* solid Os(C9H12)(acac)2 (C9H12 has SMILES C1=CC2CC=CC(C1)C2), molecular crystal, space group P-1, 2 formula units per primitive cell, hypothetical packing copied from the Ru analogue: rev-vdW-DF2 (remark: this method missed its lab check on differences between like compounds; this functional's sublimation energies depend on the pseudopotentials) electronic sublimation energy (no vibrational corrections) 138.3 kJ mol⁻¹, solid-to-gas enthalpy change at 298 K 133.1 kJ mol⁻¹, negative of the intermolecular lattice energy 143.1 kJ mol⁻¹, energy change on relaxing an isolated molecule from its crystal geometry -4.8 kJ mol⁻¹
* solid Fe2(C2H4OSe2)(CO)6 (C2H4OSe2 has SMILES [Se-]COC[Se-]), molecular crystal, space group P21, 2 formula units per primitive cell, an ordered model of a disordered crystal: r2SCAN+rVV10//rev-vdW-DF2 (remark: the same calculation in rev-vdW-DF2 missed its lab check on differences between like compounds) electronic sublimation energy (no vibrational corrections) 116.4 kJ mol⁻¹, solid-to-gas enthalpy change at 298 K 111.4 kJ mol⁻¹
* sublimation 1/4 Ag4(C6H14PSSe)4(s) → AgC6H14PSSe(g) (C6H14PSSe has SMILES CC(C)P(=S)([Se-])C(C)C), ordered representation of a disordered molecular crystal, in space group P21/c, primitive cell containing 4 formula units: rev-vdW-DF2 (remark: this method missed its lab check on differences between like compounds; this functional's sublimation energies depend on the pseudopotentials) electronic sublimation energy (no vibrational corrections) 220.6 kJ mol⁻¹, molar enthalpy of sublimation at T = 298 K, taken as the electronic sublimation energy minus 2RT 215.6 kJ mol⁻¹
* SbBr₃(cr), Pnma molecular crystal, 4 f.u. per primitive cell: PBE0-D4//rev-vdW-DF2 (remark: the same calculation in rev-vdW-DF2 missed its lab check on differences between like compounds) electronic sublimation energy (no vibrational corrections) 88.9 kJ mol⁻¹, solid-to-gas enthalpy change at 298 K 84.1 kJ mol⁻¹, D4 vdW part of the vibrationless sublimation energy 87.7 kJ mol⁻¹
* sublimation 1/3 Al3(C5Me5)3H6(s) → AlC10H17(g), molecular crystal, space group Pna2_1, Z = 4: PBE0-D4//rev-vdW-DF2 (remark: the same calculation in rev-vdW-DF2 missed its lab check on differences between like compounds) electronic sublimation energy (no vibrational corrections) 113.9 kJ mol⁻¹, molar enthalpy of sublimation at T = 298 K, taken as the electronic sublimation energy minus 2RT 108.9 kJ mol⁻¹
* solid Fe(C17H29)(C17H23) (C17H29 has SMILES CC(C)(C)c1cc(C(C)(C)C)[c-](C(C)(C)C)c1, C17H23 has SMILES CC(C)(C)c1c[c-](C(C)(C)C)c2ccccc12), P21/c phase, molecular solid, 4 formula units in each primitive cell: PBE0-D4//rev-vdW-DF2 (remark: the same calculation in rev-vdW-DF2 missed its lab check on differences between like compounds) electronic sublimation energy (no vibrational corrections) 119.0 kJ mol⁻¹, molar enthalpy of sublimation at T = 298 K, taken as the electronic sublimation energy minus 2RT 114.1 kJ mol⁻¹, D4 vdW part of the vibrationless sublimation energy 146.9 kJ mol⁻¹
* solid Cu(C5H2F7N2)2 (C5H2F7N2 has SMILES N=C(C(F)=C([NH-])C(F)(F)F)C(F)(F)F), molecular crystal, space group P42/n, 4 formula units per primitive cell: r2SCAN+rVV10//rev-vdW-DF2 (remark: the same calculation in rev-vdW-DF2 missed its lab check on differences between like compounds) electronic sublimation energy (no vibrational corrections) 140.9 kJ mol⁻¹, solid-to-gas enthalpy change at 298 K 136.3 kJ mol⁻¹
* solid Cr(thd)3, ordered model of a disordered molecular solid, space group C2/c, 4 formula units in the primitive cell, assumed isostructural with the scandium analog: r2SCAN+rVV10//rev-vdW-DF2 (remark: the same calculation in rev-vdW-DF2 missed its lab check on differences between like compounds) electronic sublimation energy (no vibrational corrections) 155.6 kJ mol⁻¹, molar enthalpy of sublimation at T = 298 K, taken as the electronic sublimation energy minus 2RT 150.6 kJ mol⁻¹
* solid In(C4H10NO)(tBu)2 (C4H10NO has SMILES CNCCC[O-]), molecular crystal, space group Pbcn, 8 formula units per primitive cell, hypothetical packing copied from the Ga analogue: r2SCAN-D4//rev-vdW-DF2 (remark: the same calculation in rev-vdW-DF2 missed its lab check on differences between like compounds) electronic sublimation energy (no vibrational corrections) 115.3 kJ mol⁻¹, molar enthalpy of sublimation at T = 298 K, taken as the electronic sublimation energy minus 2RT 110.4 kJ mol⁻¹, D4 vdW part of the vibrationless sublimation energy 57.9 kJ mol⁻¹
* solid Cu4Ni2(dmae)4(acac)2(OH)2Cl4, P21/c phase, molecular solid, 2 formula units in each primitive cell: r2SCAN-D4//rev-vdW-DF2 (remark: the same calculation in rev-vdW-DF2 missed its lab check on differences between like compounds; the crystal's electronic state is unsure) electronic sublimation energy (no vibrational corrections) 228.6 kJ mol⁻¹, molar enthalpy of sublimation at T = 298 K, taken as the electronic sublimation energy minus 2RT 223.7 kJ mol⁻¹, D4 vdW part of the vibrationless sublimation energy 126.9 kJ mol⁻¹
* solid V(C16H22Si2) (C16H22Si2 has SMILES C[Si](C)(c1ccccc1)[Si](C)(C)c1ccccc1), Pnma molecular crystal, 4 f.u. per primitive cell: r2SCAN+rVV10//rev-vdW-DF2 (remark: the same calculation in rev-vdW-DF2 missed its lab check on differences between like compounds) electronic sublimation energy (no vibrational corrections) 130.6 kJ mol⁻¹, molar enthalpy of sublimation at T = 298 K, taken as the electronic sublimation energy minus 2RT 125.6 kJ mol⁻¹
* sublimation 1/2 Al2(C9H14N2)2(Me)2(s) → AlC10H17N2(g) (C9H14N2 has SMILES CC(C)(C)[N-]Cc1ccc[n-]1), C2/c phase, molecular solid, 4 formula units in each primitive cell: rev-vdW-DF2 (remark: this method missed its lab check on differences between like compounds; this functional's sublimation energies depend on the pseudopotentials) electronic sublimation energy (no vibrational corrections) 192.4 kJ mol⁻¹, molar enthalpy of sublimation at T = 298 K, taken as the electronic sublimation energy minus 2RT 187.4 kJ mol⁻¹
* solid Eu(C2H12B2N)3(thf) (C2H12B2N has SMILES [BH3-][N+]([BH3-])(C)C), molecular crystal, space group Pca21, 8 formula units per primitive cell, an ordered model of a disordered crystal: rev-vdW-DF2 (remark: this method missed its lab check on differences between like compounds; this functional's sublimation energies depend on the pseudopotentials) electronic sublimation energy (no vibrational corrections) 142.3 kJ mol⁻¹, molar enthalpy of sublimation at T = 298 K, taken as the electronic sublimation energy minus 2RT 137.3 kJ mol⁻¹, negative of the intermolecular lattice energy 148.3 kJ mol⁻¹, energy change on relaxing an isolated molecule from its crystal geometry -6.0 kJ mol⁻¹